Simulation summary

We ran HSE on GaRhZrMg (#216) and found that its near-Fermi-level density of states (DOS, window half-width ≈ 0.4 eV) is 0.356 states/eV per atom.

We ran rev-vdW-DF2 on a neutral Nb self-interstitial in ordered Nb₂In₀.₅Ga₀.₅C (#187) (calculated in a cell of 32 atoms) and found that its near-Fermi-level density of states (DOS, window half-width ≈ 0.4 eV) is 0.414 states/eV per atom.

When a neutral Rh antisite on the Ir site in Rh₃IrCa₂ (#166) (calculated in a cell of 24 atoms) is calculated with GGA-PBEsol, the near-Fermi-level density of states (DOS, window half-width ≈ 0.4 eV) is 1.056 states/eV per atom.

We ran LAK on a neutral Hf vacancy in Hf2RuAl3 (R-3m) (24-atom cell) and found that its near-Fermi-level density of states (DOS, window half-width ≈ 0.4 eV) is 0.621 states/eV per atom.